{"formula": "AgAuTe", "sg": "P2₁/c, #14", "xc": "r2SCAN+rVV10", "magnetization M [Bohr magnetons per atom]": 0.00}
{"formula": "KDy2NiO5", "sg": "Immm", "xc": "r2SCAN+U", "remark": "4f moments left out", "magnetization M [Bohr magnetons per atom]": 0.11}
{"formula": "FeSi", "sg": "P21/c", "xc": "r2SCAN meta-GGA", "magnetization M [Bohr magnetons per atom]": 0.00, "lab value": "FeSi (phase not stated): saturation moment per atom 0.1 μB (5 K, disordered alloy, per Fe atom, magnetisation measurements)"}
{"formula": "Cr₂VO₅", "sg": "P1̄, #2", "xc": "PBE+U", "magnetization M [Bohr magnetons per atom]": 0.88}